Calculated properties

According to r2SCAN, Be on Ba's site in tetragonal BaTiO3 (P4mm) (remark: the perfect host is probably unstable at 0 K; this charge state isn't settled) has a closest beryllium–oxygen distance, charge state +2 of 1.53 angstrom, a Be displacement from the ideal lattice site, charge state +2 of 1.46 angstrom, a closest beryllium–oxygen distance, charge state 0 of 1.72 angstrom and a Be displacement from the ideal lattice site, charge state 0 of 1.57 angstrom.